formula	symmetry	method	result
Ti2ZnAl3	Cmmm, orthorhombic	r2SCAN	magnitude of e²qQ/h at the Zn site 10.9 MHz; highest ν_NQR(Zn) 2.91 MHz
CsHgAsS3	P2_1/c, monoclinic	r2SCAN+rVV10	magnitude of e²qQ/h at the As site 147 MHz; highest ν_NQR(As) 74.9 MHz
ScZr2Mn	I4/mmm, tetragonal	r2SCAN	magnitude of e²qQ/h at the Zr site 0.389 MHz; highest ν_NQR(Zr) 0.117 MHz; Vzz(Mn) -0.59 ×10²¹ V/m²; EFG asymmetry (Mn) 0.00; magnitude of e²qQ/h at the Mn site 4.69 MHz; highest ν_NQR(Mn) 1.41 MHz
Au9Ga2Bi	P6/mmm, hexagonal	r2SCAN	magnitude of e²qQ/h at the Bi site 40.1 MHz; highest ν_NQR(Bi) 6.68 MHz
Sr2ZnTiS5	Cmc21	r2SCAN	magnitude of e²qQ/h at the Ti site 24.4 MHz; highest ν_NQR(Ti) 5.15 MHz
LaMg3Ag2	P6/mmm, hexagonal	r2SCAN	magnitude of e²qQ/h at the Mg site 3.54 MHz; highest ν_NQR(Mg) 1.02 MHz; Vzz(Ag) -3.21 ×10²¹ V/m²; EFG asymmetry (Ag) 0.00
MnGeS3	P21/c	r2SCAN+rVV10	magnitude of e²qQ/h at the Ge site 11.6 MHz; highest ν_NQR(Ge) 1.78 MHz
La8In2Bi	C2/m, monoclinic	r2SCAN	magnitude of e²qQ/h at the Bi site 96.6 MHz; highest ν_NQR(Bi) 15.0 MHz
ScCoNiP2	I-4m2, tetragonal	r2SCAN	magnitude of e²qQ/h at the Co site 44.0 MHz; highest ν_NQR(Co) 9.42 MHz; Vzz(Ni) -1.23 ×10²¹ V/m²; EFG asymmetry (Ni) 0.00; magnitude of e²qQ/h at the Ni site 4.83 MHz; highest ν_NQR(Ni) 2.41 MHz
CaCrO(AsO4)	P2_12_12_1, orthorhombic	r2SCAN+U	magnitude of e²qQ/h at the Cr site 40.0 MHz; highest ν_NQR(Cr) 20.0 MHz; Vzz(As) 6.91 ×10²¹ V/m²; EFG asymmetry (As) 0.70; magnitude of e²qQ/h at the As site 52.0 MHz; highest ν_NQR(As) 28.0 MHz
NiCrAsO6	P4_2nm, tetragonal	r2SCAN+U	magnitude of e²qQ/h at the Cr site 25.1 MHz; highest ν_NQR(Cr) 12.6 MHz; Vzz(As) 2.33 ×10²¹ V/m²; EFG asymmetry (As) 0.61; magnitude of e²qQ/h at the As site 17.5 MHz; highest ν_NQR(As) 9.29 MHz
C4H14N2O10Te2V2	P2_1/c, monoclinic	r2SCAN+U+rVV10	magnitude of e²qQ/h at the V site 5.60 MHz; highest ν_NQR(V) 1.12 MHz; Vzz(Te) -48.2 ×10²¹ V/m²; EFG asymmetry (Te) 0.06
La2MgNi3Ge4	P-4m2, tetragonal	r2SCAN	magnitude of e²qQ/h at the Mg site 2.35 MHz; highest ν_NQR(Mg) 0.706 MHz
Ti2RuRh9	P4/mmm, tetragonal	r2SCAN	magnitude of e²qQ/h at the Ru site 3.19 MHz; highest ν_NQR(Ru) 0.958 MHz
Cr4ZnGeC2	P-6m2, hexagonal	r2SCAN	magnitude of e²qQ/h at the Ge site 94.4 MHz; highest ν_NQR(Ge) 15.7 MHz; Vzz(C) 0.10 ×10²¹ V/m²; EFG asymmetry (C) 0.00
TlSeO2F	P2_1/m, monoclinic	r2SCAN+rVV10	magnitude of e²qQ/h at the O site 7.58 MHz; highest ν_NQR(O) 2.20 MHz; Vzz(F) 16.7 ×10²¹ V/m²; EFG asymmetry (F) 0.02
TaNb4V	P4/mmm	r2SCAN	magnitude of e²qQ/h at the V site 1.09 MHz; highest ν_NQR(V) 0.234 MHz
SrYInBr6	P-31c, trigonal	r2SCAN+rVV10	magnitude of e²qQ/h at the Br site 65.6 MHz; highest ν_NQR(Br) 37.0 MHz
TaVIrPt	Pmmm, orthorhombic	r2SCAN	magnitude of e²qQ/h at the V site 0.526 MHz; highest ν_NQR(V) 0.109 MHz
Ba3InCmS6	R-3c	r2SCAN+rVV10	magnitude of e²qQ/h at the In site 32.7 MHz; highest ν_NQR(In) 5.45 MHz; Vzz(S) 4.88 ×10²¹ V/m²; EFG asymmetry (S) 0.18; magnitude of e²qQ/h at the S site 8.19 MHz; highest ν_NQR(S) 4.12 MHz
Cs3Bi2I6Cl3	P-3m1, trigonal	r2SCAN+rVV10	magnitude of e²qQ/h at the I site 767 MHz; highest ν_NQR(I) 230 MHz; Vzz(Cl) 10.7 ×10²¹ V/m²; EFG asymmetry (Cl) 0.03; magnitude of e²qQ/h at the Cl site 21.2 MHz; highest ν_NQR(Cl) 10.6 MHz
C30H26MnN4O4S2	P-1, triclinic	r2SCAN+rVV10	magnitude of e²qQ/h at the S site 34.5 MHz; highest ν_NQR(S) 17.2 MHz
Ga2Te2BrCl	Cm, monoclinic	r2SCAN+rVV10	magnitude of e²qQ/h at the Cl site 36.7 MHz; highest ν_NQR(Cl) 18.4 MHz
KBaMnO4	Pnma, orthorhombic	r2SCAN+U	magnitude of e²qQ/h at the Ba site 58.9 MHz; highest ν_NQR(Ba) 32.0 MHz; Vzz(Mn) 0.49 ×10²¹ V/m²; EFG asymmetry (Mn) 0.97; magnitude of e²qQ/h at the Mn site 3.95 MHz; highest ν_NQR(Mn) 1.05 MHz
LiSrRuF6	P312	r2SCAN	magnitude of e²qQ/h at the Sr site 36.2 MHz; highest ν_NQR(Sr) 6.03 MHz; Vzz(Ru) 20.0 ×10²¹ V/m²; EFG asymmetry (Ru) 0.00; magnitude of e²qQ/h at the Ru site 222 MHz; highest ν_NQR(Ru) 66.6 MHz
RbBiCrCl6	C2, monoclinic	r2SCAN+U+rVV10	magnitude of e²qQ/h at the Bi site 111 MHz; highest ν_NQR(Bi) 18.3 MHz; Vzz(Cr) -6.99 ×10²¹ V/m²; EFG asymmetry (Cr) 0.02; magnitude of e²qQ/h at the Cr site 25.3 MHz; highest ν_NQR(Cr) 12.7 MHz
K2LiInAs2	Cmce, orthorhombic	r2SCAN+rVV10	magnitude of e²qQ/h at the In site 18.1 MHz; highest ν_NQR(In) 3.01 MHz
Ru2PdGa3	Cmmm, orthorhombic	r2SCAN	magnitude of e²qQ/h at the Pd site 86.3 MHz; highest ν_NQR(Pd) 25.3 MHz
Ir2PdZn4	I4/mmm, tetragonal	r2SCAN	magnitude of e²qQ/h at the Zn site 26.5 MHz; highest ν_NQR(Zn) 7.65 MHz
MnCoP2	Pmn2_1, orthorhombic	r2SCAN	magnitude of e²qQ/h at the Co site 7.23 MHz; highest ν_NQR(Co) 1.54 MHz
RbLi2As	Pmmn	r2SCAN+rVV10	magnitude of e²qQ/h at the Li site 0.297 MHz; highest ν_NQR(Li) 0.148 MHz; Vzz(As) 6.28 ×10²¹ V/m²; EFG asymmetry (As) 0.46; magnitude of e²qQ/h at the As site 47.3 MHz; highest ν_NQR(As) 24.4 MHz
ZrRuAs	Pnma, orthorhombic	r2SCAN	magnitude of e²qQ/h at the Ru site 43.5 MHz; highest ν_NQR(Ru) 13.0 MHz; Vzz(As) 1.36 ×10²¹ V/m²; EFG asymmetry (As) 0.18; magnitude of e²qQ/h at the As site 10.3 MHz; highest ν_NQR(As) 5.15 MHz